the study of adsorption in HSE06+D4 (starting from r2SCAN's structures) run on chalcopyrite MgSiAs2 (space group I-42d), (110) surface finished: HSE06-D4 adsorption energy of CO = -0.60 eV
the study of adsorption in HSE06+D4 (starting from r2SCAN's structures) run on palmierite-type Ba3Nb2O8(01-15) finished: HSE06-D4 adsorption energy of CO = -0.29 eV
the study of adsorption in HSE06+D4 (starting from r2SCAN+rVV10's structures) run on Zr3PtC (space group Cmcm), (130) surface, slab: large finished: HSE06-D4 adsorption energy of CO = -2.70 eV
the study of adsorption in HSE06+D4 (starting from r2SCAN's structures) run on BiSeTe(20-1) (space group C2/m) finished: HSE06-D4 adsorption energy of CO = -0.20 eV